DFT results

Calculations on the CH3N(CH3)CHCHN(CH3)CH3 + O → CH3N(CH3)CHCN(CH3)CH3 + OH reaction with all species adsorbed on Co(0001) with rev-vdW-DF2 yield a breaking C-H bond distance at the TS of 1.50 Å, a H···O distance in the TS geometry (bond making) of 1.24 Å, a magnitude of the imaginary frequency at the transition state in the rigid-slab approximation of 1451 cm^-1, a total net Bader charge of the adsorbed species in the TS geometry of -1.13 e and a zero-point vibrational energy correction to the forward reaction barrier of -0.13 eV.